free-standing Hf₀.₅Zr₀.₅O₂ slab (parent phase: tetragonal P42/nmc, orientation: (101), cation layers: 6), indices based on a 3.6 × 3.6 × 5.2 Å cell, Hf/Zr alternating planes, bare surfaces, 2 Sm at Hf sites with 1 V_O per 45 Å² cell, dopants in the central layers; LDA on r2SCAN+rVV10 geometries (remark: not checked against measurements; the doped film is only metastable; includes a rearrangement of a face); energy of solution of Sm from cubic bixbyite Sm₂O₃, releasing monoclinic HfO₂: -0.289 eV per Sm; absolute difference in vacuum-level step between the doped and undoped films: 0.46 eV